Calculated properties

Calculations on triclinic AlIn5PSb5 (P1) with LDA yield a volume per atom of 31 A^3/atom.

With PET-MAD-S 1.6 (machine-learned potential), we obtain for monoclinic TiZrGe2Si2 (C2) a volume per atom of 16 A^3/atom.